Within ωB97M-V//r2SCAN+rVV10 with a CCSD(T) cluster correction, the etch step (*Si)SiF3 + HF(g) + NH3(g) → *SiH + NH3(g) + SiF4(g) (HF breaking the last Si-Si back bond, with NH3 as the proton's relay; once the site has reacted with 2 HF) on Si(100)-(2×1), with one H on each dimer atom (1.18 nm² cell) (remark: r2SCAN+rVV10 missed its lab check on barriers; a higher saddle may lie on the way) is found to have an activation barrier (from an intermediate) of 0.58 eV, a transition-state energy (relative to the separated reactants) of -0.18 eV, a reverse barrier (from the adsorbed products) of 1.87 eV and an overall barrier (largest rise from any state to a later one, desorption included) of 0.67 eV.